Computed values

[RPBE ΔSCF on r2SCAN+rVV10 geometries] bare Co(0001) slab, surface Co atom (bonded to 9 Co, and to Sn of the adsorbate; level with the adsorbate-free surface's top heavy atom; one of 2 alike) beside reacted SnCl4 (split into Sn (on Co) and 4 × Cl (on Co)), coverage 1.19 per nm² (remark: its lab check passed, but had no case like this; other products may be lower; about the mean of a spin-split line): Co 2p3/2 binding energy shift relative to the substrate peak = -0.13 eV